## tetragonal Ga1 In2 Zr1 [I4/mmm, No. 139]
r²SCAN-L results
mean density of states in a window of roughly ±0.2 eV centred on EF: 0.302 states/eV per atom
avg. Fermi velocity vF: 7.297 10⁵ m/s

## cubic Cr6 N2 Pd1 Pt1 [Fm-3m, No. 225], +2.25% shear deformation between [001] and [110]
HSE12s results
mean density of states in a window of roughly ±0.2 eV centred on EF: 0.345 states/eV per atom
spin polarization near the Fermi level: 17.97 %
maximum atom-resolved spin moment: 2.998 Bohr magnetons

## NbGa [Cmcm]
HSEsol results
remark: doubtful: the average over energy may be far from the value at the Fermi level itself, and can even change the other way
mean density of states in a window of roughly ±0.2 eV centred on EF: 0.186 states/eV per atom

## Mg2Ta2Ti [I4/mmm]
r2SCAN results
mean density of states in a window of roughly ±0.2 eV centred on EF: 0.801 states/eV per atom

## VW2 [I4/mmm], +4.5% shear strain between [001] and [110]
HSE06 results
mean density of states in a window of roughly ±0.2 eV centred on EF: 0.387 states/eV per atom
avg. Fermi velocity vF: 7.556 10⁵ m/s
energy relative to the unstrained structure: 7.042 meV per atom
shear component of the stress tensor: 3.335 GPa

## TaIrTiAl [F-43m]
HSE06 results
remark: not the ground state
mean density of states in a window of roughly ±0.2 eV centred on EF: 0.032 states/eV per atom
spin polarization near the Fermi level: 64.27 %
isotropic shear modulus μ (Hill approximation): 111.2 GPa
E_VRH: 282.3 GPa
elastic tensor component C11: 324.4 GPa
elastic tensor component C12: 144.3 GPa

## Y2Lu2O [P4/mmm]
r2SCAN results
mean density of states in a window of roughly ±0.2 eV centred on EF: 1.099 states/eV per atom
direction-averaged ωp: 3.464 eV
ωp (basal plane): 3.448 eV
free-carrier plasma energy in the c direction: 3.496 eV
product of resistivity and electron mean free path, averaged over directions: 14.10 10⁻¹⁶ Ω m²
ρ0λ within the basal plane: 14.64 10⁻¹⁶ Ω m²

## tetragonal Ru1 Sc2 Zn2 [I4/mmm, No. 139]
PBEsol results
remark: doubtful
mean density of states in a window of roughly ±0.2 eV centred on EF: 0.315 states/eV per atom

## monoclinic Pt1 V5 [C2/m, No. 12], same cell size and shape as Ta5Pt
PBEsol results
mean density of states in a window of roughly ±0.2 eV centred on EF: 1.144 states/eV per atom

## rhombohedral Ba1 Rh2 Sn1 [R-3m, No. 166]
SCAN+rVV10 results
mean density of states in a window of roughly ±0.2 eV centred on EF: 0.682 states/eV per atom
avg. Fermi velocity vF: 4.664 10⁵ m/s

## orthorhombic B4 Rh2 Ta1 [Immm, No. 71]
rVV10 results
mean density of states in a window of roughly ±0.2 eV centred on EF: 0.222 states/eV per atom

## tetragonal Al1 Pt2 Sr1 Ti1 [I-4m2, No. 119]
r2SCAN results
mean density of states in a window of roughly ±0.2 eV centred on EF: 0.959 states/eV per atom
direction-averaged ωp: 3.013 eV
ωp (basal plane): 3.390 eV
free-carrier plasma energy in the c direction: 2.060 eV
product of resistivity and electron mean free path, averaged over directions: 16.02 10⁻¹⁶ Ω m²
ρ0λ within the basal plane: 12.64 10⁻¹⁶ Ω m²

## tetragonal Ba1 P1 Ru1 [P4/nmm, No. 129]
LDA results
mean density of states in a window of roughly ±0.2 eV centred on EF: 0.627 states/eV per atom

## cubic Pt1 Ti3 [Pm-3n, No. 223], +2% (111) biaxial strain
MS2 results
mean density of states in a window of roughly ±0.2 eV centred on EF: 1.196 states/eV per atom

## tetragonal Al1 Ru3 Ti2 [P4/mmm, No. 123], +3.6% (001) biaxial strain
LDA results
mean density of states in a window of roughly ±0.2 eV centred on EF: 0.490 states/eV per atom

## Mg3ZnAl3Ge2 [P-62m]
optB88-vdW results
mean density of states in a window of roughly ±0.2 eV centred on EF: 0.250 states/eV per atom

## cubic Ga1 Li3 [Fm-3m, No. 225], -3.6% biaxial strain parallel to (110), zero out-of-plane strain
MVS results
mean density of states in a window of roughly ±0.2 eV centred on EF: 0.350 states/eV per atom
avg. Fermi velocity vF: 8.999 10⁵ m/s

## Ti2InC MAX phase, under uniaxial strain of -2.25% in the [0001] direction
LDA (VWN) results
mean density of states in a window of roughly ±0.2 eV centred on EF: 0.319 states/eV per atom

## tetragonal Mg2 Zn1 [I4/mcm, No. 140]
HSE06 results
mean density of states in a window of roughly ±0.2 eV centred on EF: 0.355 states/eV per atom

## trigonal Ba1 Cd2 Mg1 Pd2 [P-3m1, No. 164], same cell size and shape as BaMgPd2Zn2
LDA results
mean density of states in a window of roughly ±0.2 eV centred on EF: 0.384 states/eV per atom

## tetragonal Al4 Ir5 Ta1 [P4/mmm, No. 123]
BEEF-vdW results
mean density of states in a window of roughly ±0.2 eV centred on EF: 0.204 states/eV per atom

## monoclinic Ga2 Ge1 Te4 [C2/m, No. 12]
r2SCAN results
remark: doubtful: this method may have relaxed the cell to another structure than the given one
mean density of states in a window of roughly ±0.2 eV centred on EF: 0.138 states/eV per atom

## orthorhombic As2 B3 In1 Sb2 [Amm2, No. 38]
r2SCAN results
mean density of states in a window of roughly ±0.2 eV centred on EF: 0.166 states/eV per atom

## Al [P6/mmm]
HSE06 results
mean density of states in a window of roughly ±0.2 eV centred on EF: 0.429 states/eV per atom
avg. Fermi velocity vF: 13.76 10⁵ m/s

## Cu5In [C2/m], -3% biaxial strain in the (001) plane
r2SCAN results
mean density of states in a window of roughly ±0.2 eV centred on EF: 0.292 states/eV per atom
half-trace of the in-plane stress tensor (compression negative): -8.786 GPa

## hexagonal Ga1 Ni6 Ta1 [P-6m2, No. 187]
r²SCAN+rVV10 results
mean density of states in a window of roughly ±0.2 eV centred on EF: 0.421 states/eV per atom

## tetragonal Au1 Ni2 Ta1 [I4/mmm, No. 139], same cell size and shape as TaRhNi2
LDA results
mean density of states in a window of roughly ±0.2 eV centred on EF: 0.739 states/eV per atom
avg. Fermi velocity vF: 2.677 10⁵ m/s
maximum atom-resolved spin moment: 0.000 Bohr magnetons

## trigonal Ag2 Cr1 O2 [P-3m1, No. 164]
r2SCAN results
mean density of states in a window of roughly ±0.2 eV centred on EF: 0.353 states/eV per atom
spin polarization near the Fermi level: 84.77 %
maximum atom-resolved spin moment: 2.444 Bohr magnetons

## cubic Ir1 Mn3 [Pm-3m, No. 221]
rMS-RPBEl results
mean density of states in a window of roughly ±0.2 eV centred on EF: 1.022 states/eV per atom
avg. Fermi velocity vF: 4.034 10⁵ m/s
spin polarization near the Fermi level: 4.01 %
maximum atom-resolved spin moment: 1.026 Bohr magnetons
lab value: Ir1 Mn3 (phase not stated): ordered moment 2.6 μB (for Mn)

## cubic N1 Pt1 V3 [Pm-3m, No. 221]
LDA results
mean density of states in a window of roughly ±0.2 eV centred on EF: 0.894 states/eV per atom

## tetragonal Al1 Y2 [I4/mcm, No. 140]
PBEsol results
mean density of states in a window of roughly ±0.2 eV centred on EF: 1.552 states/eV per atom
direction-averaged ωp: 2.820 eV
ωp (basal plane): 2.369 eV
free-carrier plasma energy in the c direction: 3.555 eV
product of resistivity and electron mean free path, averaged over directions: 16.57 10⁻¹⁶ Ω m²
ρ0λ within the basal plane: 19.65 10⁻¹⁶ Ω m²

## orthorhombic Nb1 Si1 V2 [Ama2, No. 40]
HISS results
mean density of states in a window of roughly ±0.2 eV centred on EF: 0.782 states/eV per atom